Computed values

When Hf1 Mo1 N2 in P-6m2 (under biaxial strain of +2% in the (0001) plane, other dimensions fixed) is calculated with DFT (PBEsol), the density of states within about 0.2 eV of the Fermi level is 0.643 states/eV per atom, the energy relative to the unstrained cell is 17.79 meV/atom and the mean in-plane stress, positive in tension is 12.86 GPa.
We ran DFT (PBE) on rock-salt ZrC in Fm-3m and found that its density of states within about 0.2 eV of the Fermi level is 0.154 states/eV per atom and its mean Fermi velocity is 5.577 10⁵ m/s.
We ran rev-vdW-DF2 on Al1 As1 B1 N1 in R3m (under an applied pressure of 2 GPa) and found that its density of states within about 0.2 eV of the Fermi level is 0.147 states/eV per atom.
We ran revTPSS on CaGaAl2As in P3m1 and found that its density of states within about 0.2 eV of the Fermi level is 0.214 states/eV per atom.
We ran DFT (PBEsol) on MgHg3 in Pm-3m and found that its density of states within about 0.2 eV of the Fermi level is 0.339 states/eV per atom and its mean Fermi velocity is 11.67 10⁵ m/s.
We ran MS2 on Cd1 Mn3 Te4 in P-3m1 (under an applied pressure of 1.5 GPa) (remark: doubtful) and found that its density of states within about 0.2 eV of the Fermi level is 0.072 states/eV per atom and its spin polarisation near the Fermi level is 54.60 %.
When Hf1 Mo1 S2 Te2 in P3m1 is calculated with DFT-LDA, the density of states within about 0.2 eV of the Fermi level is 0.437 states/eV per atom.
We ran DFT (PBEsol) on ordered W0.5Mo0.5N in Pmm2 (strained +2.25% in shear between [010] and [100]) and found that its density of states within about 0.2 eV of the Fermi level is 0.511 states/eV per atom, its mean Fermi velocity is 5.518 10⁵ m/s, its energy relative to the unstrained cell is 2.277 meV/atom and its shear stress is 3.105 GPa.